| compound | system | functional | remark | result |
|---|---|---|---|---|
| T-phase (P4mm) BaTiO₃ (001) layer between two grounded Pd (001) contacts | film: 16 cation layers, terminations: TiO₂ (bottom) and BaO (top), electrodes: fcc Pd strained to the film, model: abrupt single-domain, polarization: up, spontaneously reversed from down | r²SCAN+rVV10 | not checked against measurements | internal electric field along the film normal (positive along the polarization) 0.5 MV/cm |
| Mo vacancy near the interface of h-BN on monolayer MoS2 | 3.1 Å into monolayer MoS₂ from interface 2, site bonded to 6 S | r²SCAN+rVV10 | one site in one model; the carrier is trapped on other atoms nearby; not converged with the cell's size; a broken-symmetry spin state; the same calculation in HSE06 missed its lab check | Et − EV (+1/0, ML MoS₂) 0.05 eV; Et − EV (0/-1, ML MoS₂) 0.79 eV; Et − EV (-1/-2, ML MoS₂) 1.41 eV |
| bare copper(111) | reaction [CH3S]* + HfCl4 → Cl* + [CH3S]HfCl3 at a full inhibitor layer of methanethiol (bound by MeSH → CH3S* + ½ H2; 6.1 per nm²), in-plane cell area 1.48 nm², pressure of the gas 10 Pa | transition-state theory on optB88-vdW//r²SCAN+rVV10 | not checked against measurements; from a constrained structure, not a true saddle; the separated products may be too high; with estimated vibrations | base-10 logarithm of the per-site net rate in s⁻¹ at 150 °C, assuming no competing reactions -4.1; base-10 logarithm of the per-site net rate in s⁻¹ at 250 °C, assuming no competing reactions -2.3; base-10 logarithm of the per-site net rate in s⁻¹ at 350 °C, assuming no competing reactions -1.1 |
| gas-phase ion-pair formation e⁻ + BMe2(NHMe) → BMe(NHMe)⁺ + CH3⁻ + e⁻ | - | B2GP-PLYP-D3(BJ)//ωB97X-D3(BJ) | not checked against measurements | thermochemical threshold Eth(0 K) 10.17 eV |
| Al at the Cu(111)/Mo(110) coincidence interface | 1 solute per 1.11 nm², 10:8 surface unit cell match, twist angle 5.3°, Mo strain 0.3% and -1.7% | DFT-PBEsol | the same calculation in r2SCAN missed its lab check; an idealized interface, with no sites tried inside the Mo; the conductor would break within itself first | Rice-Wang embrittlement energy per solute atom, signed negative for embrittlers and positive for cohesion enhancers, solute ending up on the Mo fracture surface 0.55 eV |
| 4H-SiC(000-1) with bilayer-height steps and H termination away from the reaction site | reaction CH3* → CH2* + H* (decomposition of an adsorbed fragment; the group's H moves to a surface Si atom that is two bonds from its site) at two neighbouring atoms of a step's edge (Si-CH3 and bare Si), in-plane supercell area 2.62 nm² | r²SCAN+rVV10 | - | d(H–Si) at the TS (bond formed) 1.71 Å; R(C-H) in the transition-state geometry, bond broken 1.64 Å; lower bound on ν_imag at the transition state 1511 cm^-1 |
| polar o-phase (Pca21) HfO₂ (001) film with 6 layers of metal ions and vacuum on both sides | 2 extra F⁻ on the positive face and 2 F in place of O on the negative per 26 Å² cell, polar c-axis, faces named by the as-cut polarization direction | r²SCAN+rVV10 | not checked against measurements; the film left that phase as it relaxed, and what it became depends on the search | half the slab's total excess 2D stress along the 5.01 Å lattice vector (tensile positive) -0.58 N/m; excess in-plane normal force per unit width per face perpendicular to the 5.01 Å cell edge (positive in tension) 1.18 N/m; excess shear stress abs(σ12) per slab surface (axis 1 along the 5.01 Å lattice vector) 1.16 N/m |
| amorphous SiO2 with 4.1 OH per nm², carrying the product of O-H* + Mo(cht)(CO)3 → O-Mo(CO)3(cht·H)* | reaction Mo(CO)3(cht·H)* + H2 → MoH(CO)3* + cht·H2, in-plane cell area 1.45 nm² | ωB97M-V//r²SCAN+rVV10 | not checked against measurements; one patch of a glass that a learned potential made; the slab has a lower form | activation barrier from the adsorbed state 1.42 eV; apparent activation energy relative to the separated reactants 1.24 eV; E(adsorbed products) − E(separated reactants) 0.26 eV; overall energy change of reaction from isolated reactants to isolated products 1.38 eV; reaction energy from the separated reactants to the separated products, with the surface annealed 0.97 eV; desorption energy of the gaseous by-product 1.12 eV |